DFT results

Os (osmium) (P6_3/mmc, hexagonal), substrate-free layer, 4.1 nm thick, parallel to the (0001) plane, 19 atomic layers, 300 K, current along [11-20]; PBEsol + non-self-consistent spin-orbit coupling on rescaled r2SCAN geometries (remark: not checked against measurements; a lower magnetic state may have been missed); width-normalized ballistic conductance 62.3 G₀/nm; Sharvin conductance per unit cross section GSh/A 1.18 ×10¹⁵ S/m²; specific ballistic conductance (G/A) divided by its bulk value 1.05; bulk-normalized conductivity (CRTA, same τ as bulk) 0.975
Si dangling bond back-bonded to three O atoms near the Si(001)/SiO2 interface, model 3, 3.6 Å into the amorphous SiO2 from interface 2, total charge +1, reaction: Si-H + H on an anion → bare Si + H2; HISS (remark: one path at one site in one model; the same calculation in HSE06 missed its lab check); ETS − EIS 0.85 eV; back-reaction barrier, Eb,rev 0.43 eV; reaction energy, ΔE 0.42 eV
CH3CCHC(CH3)O adsorbed on Mo(110); rev-vdW-DF2 (remark: this method missed its lab check); formation energy (gas-phase references: CH4, H2O, H2) 2.28 eV
the gas-phase dissociative ionization e⁻ + IrF3 → IrF2⁺ + F + 2 e⁻; CCSD(T)//ωB97X-D3(BJ) (remark: not checked against measurements); thermochemical threshold at 0 K 13.60 eV